Relaxed structures from a DFT study of N2H4 adsorbed on Ir(211) precovered with 1.6 (EtCp) per nm²

They can include metastable forms and reference structures, such as a clean host or a free molecule. Learned potentials proposed many of the starting structures, and made any amorphous part.

A slab (C21H31Ir120N2), relaxed in rev-vdW-DF2 with the first 60 atoms held:
174
Lattice="13.643 0 0 -2.7286 13.3674 0 0 0 25" pbc="T T F"
Ir 6.822 0 6
Ir -0.273 1.337 6
Ir 6.276 2.674 6
Ir -0.819 4.01 6
Ir 5.73 5.347 6
Ir -1.364 6.684 6
Ir 5.184 8.02 6
Ir -1.91 9.357 6
Ir 4.639 10.694 6
Ir -2.456 12.031 6
Ir 2.183 0.446 6.788
Ir 8.732 1.782 6.788
Ir 1.637 3.119 6.788
Ir 8.186 4.456 6.788
Ir 1.091 5.792 6.788
Ir 7.64 7.129 6.788
Ir 0.546 8.466 6.788
Ir 7.094 9.803 6.788
Ir 0 11.139 6.788
Ir 6.549 12.476 6.788
Ir 11.187 0.891 7.575
Ir 4.093 2.228 7.575
Ir 10.642 3.565 7.575
Ir 3.547 4.901 7.575
Ir 10.096 6.238 7.575
Ir 3.002 7.575 7.575
Ir 9.55 8.912 7.575
Ir 2.456 10.248 7.575
Ir 9.004 11.585 7.575
Ir 1.91 12.922 7.575
Ir 0 0 8.363
Ir 6.549 1.337 8.363
Ir -0.546 2.674 8.363
Ir 6.003 4.01 8.363
Ir -1.091 5.347 8.363
Ir 5.457 6.684 8.363
Ir -1.637 8.02 8.363
Ir 4.912 9.357 8.363
Ir -2.183 10.694 8.363
Ir 4.366 12.031 8.363
Ir 9.004 0.446 9.151
Ir 1.91 1.782 9.151
Ir 8.459 3.119 9.151
Ir 1.364 4.456 9.151
Ir 7.913 5.792 9.151
Ir 0.819 7.129 9.151
Ir 7.367 8.466 9.151
Ir 0.273 9.803 9.151
Ir 6.822 11.139 9.151
Ir -0.273 12.476 9.151
Ir 4.366 0.891 9.938
Ir 10.914 2.228 9.938
Ir 3.82 3.565 9.938
Ir 10.369 4.901 9.938
Ir 3.274 6.238 9.938
Ir 9.823 7.575 9.938
Ir 2.729 8.912 9.938
Ir 9.277 10.248 9.938
Ir 2.183 11.585 9.938
Ir 8.732 12.922 9.938
Ir 6.799 0 10.718
Ir 13.343 1.338 10.731
Ir 6.255 2.664 10.724
Ir 12.804 4.003 10.722
Ir 5.704 5.342 10.723
Ir 12.253 6.671 10.727
Ir 5.157 8.007 10.713
Ir 11.703 9.36 10.712
Ir 4.614 10.696 10.716
Ir 11.16 12.025 10.717
Ir 7.622 7.12 11.447
Ir -0.032 11.132 11.45
Ir 2.155 0.448 11.45
Ir 8.71 1.77 11.481
Ir 1.616 3.127 11.479
Ir 8.172 4.444 11.452
Ir 1.069 5.776 11.486
Ir 0.513 8.451 11.463
Ir 7.06 9.801 11.458
Ir 6.519 12.484 11.484
Ir 11.189 0.898 12.287
Ir 4.103 2.241 12.28
Ir 10.652 3.567 12.328
Ir 3.547 4.9 12.285
Ir 10.106 6.236 12.298
Ir 3.008 7.567 12.304
Ir 9.552 8.893 12.278
Ir 2.459 10.239 12.255
Ir 9.007 11.603 12.276
Ir 1.913 12.906 12.276
Ir 6.547 1.343 13.142
Ir -0.537 2.675 13.138
Ir 6.003 4.013 13.128
Ir -1.087 5.339 13.105
Ir 5.464 6.681 13.134
Ir -1.641 8.036 13.1
Ir 4.911 9.342 13.096
Ir 4.359 12.031 13.122
Ir -2.729 13.364 13.124
Ir 11.455 10.694 13.157
Ir 7.858 5.79 13.748
Ir 1.889 1.739 13.756
Ir 8.423 3.139 13.764
Ir 0.79 7.162 13.779
Ir 7.34 8.462 13.773
Ir 0.236 9.81 13.775
Ir 6.787 11.099 13.767
Ir -0.307 12.461 13.771
Ir 8.948 0.426 13.905
Ir 1.314 4.453 13.92
Ir 4.269 0.84 14.498
Ir 2.668 8.905 14.538
Ir 9.175 10.224 14.49
Ir 2.11 11.623 14.535
Ir 10.83 2.217 14.566
Ir 3.748 3.493 14.555
Ir 10.305 4.92 14.591
Ir 3.213 6.245 14.566
Ir 9.732 7.603 14.602
Ir 8.652 12.858 14.56
H -0.313 7.033 15.82
H 4.542 10.089 15.793
C 9.139 0.449 16.081
C 1.536 4.499 16.099
H 6.642 3.593 16.214
N 3.63 9.846 16.234
H -2.095 13.345 16.202
C 9.772 1.777 16.377
C 2.579 3.458 16.367
C 2.243 5.793 16.407
C 7.505 12.829 16.375
H 8.138 0.264 16.498
H 0.532 4.339 16.514
C 9.529 5.395 16.548
C 9.098 6.823 16.545
H -1.016 9.336 16.494
N 2.919 11.109 16.47
C 10.978 5.397 16.62
C 3.64 5.53 16.642
C 11.471 0.144 16.678
C 11.176 1.596 16.653
H 2.312 2.45 16.69
H 9.178 2.613 16.744
C 3.855 4.065 16.668
C 11.422 6.777 16.689
C 10.279 7.64 16.715
H 7.289 11.816 16.724
H 1.724 6.657 16.816
H 8.094 7.132 16.835
C -0.815 7.196 16.824
H 3.541 11.818 16.887
H 8.891 4.616 16.961
H 11.598 4.578 16.987
H 4.325 6.217 17.144
H 10.301 8.668 17.073
H 3.797 9.332 17.112
H 2.137 10.916 17.105
C 0.319 0.175 17.238
H 11.802 2.312 17.189
C 6.34 3.879 17.235
C -0.593 8.644 17.24
H 6.433 4.974 17.311
H 0.488 8.855 17.295
H 0.311 1.268 17.381
H 4.842 2.324 17.392
H 9.891 11.845 17.351
C 4.914 3.418 17.521
H -0.302 6.491 17.502
C 9.858 12.936 17.512
H -1.652 13.119 17.917
H 7.042 3.429 17.956
H -1.041 8.862 18.223
H 4.665 3.631 18.581
H 9.592 13.095 18.578

A slab (C21H31Ir120N2), relaxed in rev-vdW-DF2 with the first 60 atoms held:
174
Lattice="13.643 0 0 -2.7286 13.3674 0 0 0 25" pbc="T T F"
Ir 6.822 0 6
Ir -0.273 1.337 6
Ir 6.276 2.674 6
Ir -0.819 4.01 6
Ir 5.73 5.347 6
Ir -1.364 6.684 6
Ir 5.184 8.02 6
Ir -1.91 9.357 6
Ir 4.639 10.694 6
Ir -2.456 12.031 6
Ir 2.183 0.446 6.788
Ir 8.732 1.782 6.788
Ir 1.637 3.119 6.788
Ir 8.186 4.456 6.788
Ir 1.091 5.792 6.788
Ir 7.64 7.129 6.788
Ir 0.546 8.466 6.788
Ir 7.094 9.803 6.788
Ir 0 11.139 6.788
Ir 6.549 12.476 6.788
Ir 11.187 0.891 7.575
Ir 4.093 2.228 7.575
Ir 10.642 3.565 7.575
Ir 3.547 4.901 7.575
Ir 10.096 6.238 7.575
Ir 3.002 7.575 7.575
Ir 9.55 8.912 7.575
Ir 2.456 10.248 7.575
Ir 9.004 11.585 7.575
Ir 1.91 12.922 7.575
Ir 0 0 8.363
Ir 6.549 1.337 8.363
Ir -0.546 2.674 8.363
Ir 6.003 4.01 8.363
Ir -1.091 5.347 8.363
Ir 5.457 6.684 8.363
Ir -1.637 8.02 8.363
Ir 4.912 9.357 8.363
Ir -2.183 10.694 8.363
Ir 4.366 12.031 8.363
Ir 9.004 0.446 9.151
Ir 1.91 1.782 9.151
Ir 8.459 3.119 9.151
Ir 1.364 4.456 9.151
Ir 7.913 5.792 9.151
Ir 0.819 7.129 9.151
Ir 7.367 8.466 9.151
Ir 0.273 9.803 9.151
Ir 6.822 11.139 9.151
Ir -0.273 12.476 9.151
Ir 4.366 0.891 9.938
Ir 10.914 2.228 9.938
Ir 3.82 3.565 9.938
Ir 10.369 4.901 9.938
Ir 3.274 6.238 9.938
Ir 9.823 7.575 9.938
Ir 2.729 8.912 9.938
Ir 9.277 10.248 9.938
Ir 2.183 11.585 9.938
Ir 8.732 12.922 9.938
Ir 13.351 1.327 10.722
Ir 6.248 2.667 10.726
Ir 12.799 3.998 10.725
Ir 5.702 5.342 10.72
Ir 12.248 6.687 10.71
Ir 5.156 8.018 10.721
Ir 11.707 9.353 10.717
Ir 4.621 10.691 10.718
Ir 11.161 12.032 10.73
Ir 4.069 13.36 10.728
Ir 8.166 4.446 11.445
Ir 0.514 8.46 11.445
Ir 2.166 0.453 11.477
Ir 8.716 1.77 11.453
Ir 1.614 3.101 11.483
Ir 1.06 5.778 11.459
Ir 7.607 7.129 11.453
Ir 7.067 9.812 11.48
Ir -0.025 11.145 11.453
Ir 6.529 12.463 11.482
Ir 11.199 0.892 12.329
Ir 4.094 2.217 12.288
Ir 10.649 3.562 12.296
Ir 3.558 4.887 12.278
Ir 10.097 6.219 12.276
Ir 2.997 7.596 12.28
Ir 9.554 8.931 12.275
Ir 2.456 10.257 12.263
Ir 9.006 11.593 12.287
Ir 1.92 12.918 12.323
Ir 0.011 0.001 13.141
Ir 6.553 1.34 13.134
Ir -0.545 2.665 13.105
Ir 6.006 4.01 13.131
Ir 12.541 5.362 13.094
Ir 5.449 6.672 13.139
Ir 4.911 9.36 13.124
Ir -2.183 10.693 13.128
Ir 4.372 12.035 13.132
Ir 11.997 8.021 13.152
Ir 8.404 3.117 13.747
Ir 8.973 0.468 13.765
Ir 1.325 4.481 13.774
Ir 7.88 5.791 13.768
Ir 0.782 7.126 13.769
Ir 7.334 8.427 13.757
Ir 0.226 9.779 13.763
Ir -0.303 12.443 13.761
Ir 1.857 1.786 13.923
Ir 6.768 11.122 13.907
Ir 3.17 6.245 14.496
Ir 9.718 7.55 14.486
Ir 2.673 8.855 14.527
Ir 2.109 11.544 14.538
Ir 4.294 0.848 14.568
Ir 10.853 2.249 14.59
Ir 3.75 3.598 14.557
Ir 10.272 4.931 14.602
Ir 9.201 10.182 14.56
Ir 8.652 12.912 14.569
H 0.219 4.409 15.827
C 2.086 1.859 16.104
C 6.96 11.142 16.08
H 7.215 1.094 16.23
H -1.555 10.561 16.203
C 3.156 0.846 16.385
C 2.762 3.171 16.397
C 8.047 10.148 16.372
C 7.598 12.467 16.38
H 1.086 1.68 16.524
C 10.083 2.722 16.547
C 9.631 4.144 16.543
H -0.528 6.704 16.481
H 5.961 10.953 16.5
C 11.532 2.745 16.615
C 4.164 2.953 16.637
N 2.66 9.53 16.578
H 0.886 10.498 16.589
N 1.879 10.777 16.561
C 4.418 1.495 16.672
C 11.956 4.131 16.688
C 10.8 4.976 16.719
H 7.819 9.137 16.717
C 9.288 10.824 16.676
C 9.001 12.279 16.653
H 0.171 13.214 16.745
H 2.226 4.034 16.785
H 8.622 4.441 16.827
C -0.289 4.572 16.826
H 3.631 9.785 16.796
H 7.008 13.305 16.751
H 9.46 1.935 16.966
H 12.164 1.934 16.98
H 4.822 3.668 17.134
H 10.806 6.004 17.079
C 6.908 1.413 17.24
C -0.089 6.027 17.233
C -1.861 10.806 17.234
H 9.63 12.992 17.191
H 6.963 2.512 17.268
H 0.987 6.258 17.287
H 2.309 8.873 17.29
H -1.841 11.903 17.334
H 10.399 9.146 17.383
H 2.097 11.362 17.382
C 5.498 0.922 17.55
H 0.231 3.88 17.513
C 10.39 10.24 17.522
H 2.75 13.189 17.47
H -1.128 10.385 17.945
H 7.624 1.018 17.979
H -0.545 6.239 18.214
H 5.244 1.17 18.601
H 10.134 10.428 18.585

A slab (C21H31Ir120N2), relaxed in rev-vdW-DF2 with the first 60 atoms held:
174
Lattice="13.643 0 0 -2.7286 13.3674 0 0 0 25" pbc="T T F"
Ir 6.822 0 6
Ir -0.273 1.337 6
Ir 6.276 2.674 6
Ir -0.819 4.01 6
Ir 5.73 5.347 6
Ir -1.364 6.684 6
Ir 5.184 8.02 6
Ir -1.91 9.357 6
Ir 4.639 10.694 6
Ir -2.456 12.031 6
Ir 2.183 0.446 6.788
Ir 8.732 1.782 6.788
Ir 1.637 3.119 6.788
Ir 8.186 4.456 6.788
Ir 1.091 5.792 6.788
Ir 7.64 7.129 6.788
Ir 0.546 8.466 6.788
Ir 7.094 9.803 6.788
Ir 0 11.139 6.788
Ir 6.549 12.476 6.788
Ir 11.187 0.891 7.575
Ir 4.093 2.228 7.575
Ir 10.642 3.565 7.575
Ir 3.547 4.901 7.575
Ir 10.096 6.238 7.575
Ir 3.002 7.575 7.575
Ir 9.55 8.912 7.575
Ir 2.456 10.248 7.575
Ir 9.004 11.585 7.575
Ir 1.91 12.922 7.575
Ir 0 0 8.363
Ir 6.549 1.337 8.363
Ir -0.546 2.674 8.363
Ir 6.003 4.01 8.363
Ir -1.091 5.347 8.363
Ir 5.457 6.684 8.363
Ir -1.637 8.02 8.363
Ir 4.912 9.357 8.363
Ir -2.183 10.694 8.363
Ir 4.366 12.031 8.363
Ir 9.004 0.446 9.151
Ir 1.91 1.782 9.151
Ir 8.459 3.119 9.151
Ir 1.364 4.456 9.151
Ir 7.913 5.792 9.151
Ir 0.819 7.129 9.151
Ir 7.367 8.466 9.151
Ir 0.273 9.803 9.151
Ir 6.822 11.139 9.151
Ir -0.273 12.476 9.151
Ir 4.366 0.891 9.938
Ir 10.914 2.228 9.938
Ir 3.82 3.565 9.938
Ir 10.369 4.901 9.938
Ir 3.274 6.238 9.938
Ir 9.823 7.575 9.938
Ir 2.729 8.912 9.938
Ir 9.277 10.248 9.938
Ir 2.183 11.585 9.938
Ir 8.732 12.922 9.938
Ir 13.344 1.332 10.723
Ir 6.25 2.662 10.726
Ir 12.798 4.005 10.719
Ir 5.7 5.351 10.712
Ir 12.251 6.682 10.722
Ir 5.159 8.014 10.719
Ir 11.712 9.354 10.722
Ir 4.612 10.696 10.731
Ir 11.167 12.02 10.724
Ir 4.072 13.358 10.723
Ir 1.618 3.11 11.446
Ir 7.067 9.805 11.45
Ir 2.168 0.433 11.452
Ir 8.706 1.765 11.483
Ir 8.154 4.441 11.461
Ir 1.059 5.791 11.453
Ir 7.608 7.124 11.453
Ir 0.517 8.473 11.481
Ir -0.02 11.128 11.478
Ir 6.525 12.484 11.478
Ir 11.188 0.888 12.281
Ir 4.101 2.226 12.299
Ir 10.652 3.545 12.277
Ir 3.55 4.883 12.278
Ir 10.096 6.242 12.274
Ir 3.006 7.592 12.276
Ir 9.557 8.904 12.277
Ir 2.458 10.255 12.288
Ir 9.011 11.6 12.275
Ir 1.919 12.923 12.329
Ir -0.001 0.003 13.128
Ir 6.549 1.327 13.107
Ir -0.544 2.673 13.132
Ir 5.996 4.028 13.096
Ir 12.542 5.335 13.14
Ir 12.001 8.019 13.127
Ir 4.912 9.355 13.126
Ir 11.456 10.697 13.146
Ir 4.372 12.032 13.139
Ir 5.45 6.686 13.153
Ir 1.853 1.779 13.747
Ir 8.419 3.143 13.778
Ir 1.332 4.452 13.768
Ir 7.884 5.795 13.778
Ir 0.785 7.086 13.757
Ir 7.334 8.457 13.775
Ir 6.799 11.097 13.758
Ir -0.31 12.495 13.762
Ir 8.956 0.448 13.918
Ir 0.215 9.785 13.898
Ir 10.268 4.898 14.491
Ir 3.169 6.212 14.489
Ir 9.764 7.561 14.547
Ir 9.181 10.209 14.493
Ir 4.298 0.908 14.591
Ir 10.847 2.253 14.561
Ir 3.725 3.591 14.601
Ir 2.645 8.846 14.558
Ir 2.096 11.572 14.569
Ir 8.656 12.854 14.555
H 7.318 3.015 15.835
C 9.175 0.507 16.098
C 0.391 9.801 16.073
H 5.534 9.232 16.238
H -2.094 12.954 16.216
C 9.883 1.8 16.406
C 1.475 8.806 16.367
C 1.03 11.124 16.376
C 7.487 12.833 16.369
H 8.17 0.347 16.511
C 3.512 1.381 16.546
C 3.083 2.809 16.543
H 6.617 5.305 16.511
H -0.613 9.612 16.476
C 4.959 1.378 16.626
C 11.279 1.538 16.638
C 11.492 0.073 16.668
C 5.407 2.756 16.696
C 4.265 3.622 16.717
N 9.776 7.581 16.671
H 1.245 7.793 16.706
C 2.715 9.477 16.681
C 2.431 10.932 16.656
H 7.215 11.828 16.699
H 0.441 11.962 16.745
H 9.368 2.665 16.819
H 2.079 3.121 16.832
C 6.813 3.171 16.838
H 8.355 8.934 16.937
H 2.869 0.602 16.952
H 5.574 0.557 16.996
H 9.988 6.637 17.014
H 7.825 7.414 16.99
H 10.535 8.189 17.001
H 11.963 2.233 17.128
H 4.288 4.649 17.079
H 3.06 11.643 17.197
C -2.394 13.247 17.235
H 0.429 0.975 17.304
C 7.035 4.616 17.265
H 8.114 4.824 17.34
C 5.204 9.473 17.261
H 3.83 7.8 17.383
N 8.566 8.02 17.373
H 5.205 10.571 17.357
H 9.745 11.698 17.401
H 7.324 2.463 17.514
C 3.815 8.893 17.529
C 9.821 12.793 17.524
H 5.935 9.073 17.982
H -1.696 12.799 17.96
H 6.573 4.832 18.241
H 3.544 9.069 18.59
H 9.572 13.012 18.582
